r²SCAN gives the (110) surface of Mg4Al3Cr4AsS16 (P2/m) a surface energy per unit area of 0.69 J m-2.
r²SCAN+rVV10 gives the (211) surface of NiSbSe (P213) (no spin) a surface energy per unit area of 0.87 J m-2.
r²SCAN predicts that the (321) face of Ir7Mn4Ge6 (Im-3m, no. 229) has a surface energy per unit area of 1.71 J m-2.
r²SCAN+rVV10 gives the (111) surface of Sr4Sn2Se9 (Pbam) (remark: perhaps lowered by a distortion) a surface energy per unit area of 0.63 J m-2.
r²SCAN+rVV10 predicts that the (210) face of G-phase Al16Co7Hf6 has a surface energy per unit area of 2.42 J m-2.
LDA predicts that the (219) surface of Ti2Ta3Mo4 (I4/mmm) has a surface energy per unit area of 3.04 J m-2.
r²SCAN+rVV10 predicts that the (100) face of Ruddlesden-Popper PbBa2O4 (I4/mmm, no. 139) has a surface energy per unit area of 0.95 J m-2.
r²SCAN predicts that the (101) surface of AgCd2GaO4 (I-42m) has a surface energy per unit area of 0.76 J m-2.
r²SCAN predicts that the (221) face of A15 IrMo3 has a surface energy per unit area of 3.06 J m-2.
r²SCAN gives the (10-11) face of IrRu2O6 (P321, no. 150) a surface energy per unit area of 1.60 J m-2.
r²SCAN+rVV10 gives the (001) face of BeHg3Se4 (I-42m, no. 121) a surface energy per unit area of 0.34 J m-2.
r²SCAN+rVV10 predicts that the (10-11) face of Al3ReY2 (R-3m, no. 166) has a surface energy per unit area of 1.70 J m-2.